First-principles data

mBEEF predicts that a neutral palladium antisite on the selenium site in PdSe [R3m] (30-atom supercell) has a DOS within ~0.4 eV of EF of 0.490 states/eV per atom.

DFT-r2SCAN gives NiGaSnSiO₆ [R3] a DOS within ~0.4 eV of EF of 0.222 states/eV per atom, a spin polarisation near the Fermi level of -20.36 % and a highest spin magnetic moment among all atomic sites of 1.642 μB.

rev-vdW-DF2 predicts that neutral interstitial oxygen in InSeS [P2₁/c] (24-atom supercell) has a theoretical maximum bandgap in the neighbourhood of the Fermi energy of 1.201 eV and a theoretical ε(lowest unoccupied) − ε(highest occupied) of 1.201 eV.

r2SCAN+rVV10 gives aluminum replacing germanium (site 2 of 2) in MnFe₂Ge₃ [Cmmm] (1 of 18 replaced) a DOS within ~0.4 eV of EF of 0.511 states/eV per atom, a spin polarisation near the Fermi level of 11.71 %, a net magnetic moment of the simulation cell (spin only) of 37.69 μB and a highest spin magnetic moment among all atomic sites of 2.725 μB.